DFT results

With PBEsol, we obtain for Rb₂KV₃Cl₁₈ (Imm2) a mean separation ⟨d⟩ between rubidium and its 12 closest neighbors of 3.447 Å.